Computed values

We ran PW91 on Li2SbNbO6 in No. 148 and found that its harmonic mean of the directional hole effective masses is 2.232 m₀. When YAlN2 in No. 123 is calculated with AM05, the harmonic mean of the directional hole effective masses is 0.203 m₀. When BaSrTiSnO6 in No. 99 is calculated with GGA-PBEsol (remark: doubtful), the harmonic mean of the directional hole effective masses is 1.115 m₀. We ran PBEsol+D3(BJ) on CuTe2I in P21/c (+2.25% shear strain between [001] and [010]) and found that its harmonic mean of the directional hole effective masses is 0.756 m₀. When TaNbV2O10 in No. 6 (uniaxially strained by +2% along [010], zero transverse strain) is calculated with GGA-PBE, the harmonic mean of the directional hole effective masses is 2.534 m₀, the total energy per atom referenced to zero strain is 4.091 meV atom⁻¹ and the axial stress under uniaxial loading (tensile positive) is 5.237 GPa. When ordered Hf0.5Zr0.5S2 in No. 164 is calculated with GLLB-SC, the harmonic mean of the directional hole effective masses is 0.726 m₀. We ran DFT-LDA on TiSiO4 in No. 65 (biaxial ε_∥ = -0.5%, (001) plane) and found that its harmonic mean of the directional hole effective masses is 1.589 m₀, its total energy per atom referenced to zero strain is 0.672 meV atom⁻¹ and its average in-plane stress (tensile positive) is -2.442 GPa. We ran DFT-LDA on SnGeSi2O8 in No. 12 and found that its harmonic mean of the directional hole effective masses is 1.311 m₀. When C40 CrSi2 is calculated with GGA-PBE, the harmonic mean of the directional hole effective masses is 1.095 m₀. Experimentally, it has a hole mass of 5 m_e (C40, density-of-states, approximate). When Ga5AlN6 in No. 8 is calculated with GGA-PBEsol, the harmonic mean of the directional hole effective masses is 0.414 m₀. We ran SCAN on ordered Ga0.2Al0.8P in No. 44 and found that its harmonic mean of the directional hole effective masses is 0.335 m₀. We ran r2SCAN+D3(BJ) on AuHO in No. 39 (biaxial ε_∥ = -1.6%, (100) plane) and found that its harmonic mean of the directional hole effective masses is 0.414 m₀, its total energy per atom referenced to zero strain is 1.671 meV atom⁻¹ and its average in-plane stress (tensile positive) is -1.142 GPa. We ran mBJ on CO2 in No. 180 (remark: doubtful) and found that its harmonic mean of the directional hole effective masses is 2.371 m₀. When lead-tin yellow type I (Pb2SnO4) in No. 135 (at a pressure of 2 GPa) is calculated with AM05 (remark: doubtful), the harmonic mean of the directional hole effective masses is 1.217 m₀. We ran PBE+D3 on SiGe2N4 in P21/m and found that its harmonic mean of the directional hole effective masses is 1.323 m₀. When rock-salt MgS in Fm-3m (+0.75% biaxial strain in the (111) plane) is calculated with TASK, the harmonic mean of the directional hole effective masses is 0.578 m₀. We ran DFT-LDA on Na5LiS6 in No. 38 and found that its harmonic mean of the directional hole effective masses is 0.972 m₀. When ordered Ge0.5Si2.5N4 in No. 6 (biaxial ε_∥ = -1.5%, (001) plane) is calculated with GGA-PBEsol, the harmonic mean of the directional hole effective masses is 1.150 m₀, the total energy per atom referenced to zero strain is 6.950 meV atom⁻¹ and the average in-plane stress (tensile positive) is -6.847 GPa. When InGaO3 in No. 155 (biaxial ε_∥ = -2.25%, (0001) plane) is calculated with GGA-PBE (remark: doubtful), the harmonic mean of the directional hole effective masses is 2.333 m₀ and the total energy per atom referenced to zero strain is 13.77 meV atom⁻¹. When Hg2Zn2S3Se in No. 156 is calculated with AM05+U, the harmonic mean of the directional hole effective masses is 0.192 m₀. When Sc5InN6 in C2/m (+3% biaxial strain in the (001) plane, other dimensions held) is calculated with GGA-PBEsol, the harmonic mean of the directional hole effective masses is 0.517 m₀ and the average in-plane stress (tensile positive) is 12.54 GPa. When half-Heusler TiPtGe in F-43m is calculated with PBE+SOC, the harmonic mean of the directional hole effective masses is 0.652 m₀. We ran vdW-DF-cx on BaO in No. 129 and found that its harmonic mean of the directional hole effective masses is 1.596 m₀. We ran PBE+D3 on CdZn3S2Te2 in P-4m2 (remark: doubtful) and found that its harmonic mean of the directional hole effective masses is 0.232 m₀.